Calculated properties

At the r2SCAN+rVV10//rev-vdW-DF2 level, the reaction Ru(C2H5)Cp(CO)2* → Ru(CH3CH)Cp(CO)2* + H* on Ru(0001) precovered with 10.1 O per nm² (1.59 nm² cell) (remark: the same calculation in rev-vdW-DF2 missed its lab check on clean surfaces' barriers; the barrier may be too high, as the path starts above the reactants' lowest state) shows a transition-state energy relative to the adsorbed reactant of 1.14 eV, a transition-state energy relative to the gas-phase reactant of -0.51 eV and a coverage-induced shift of the transition-state energy from its clean-surface value, both relative to the gas phase of 2.55 eV.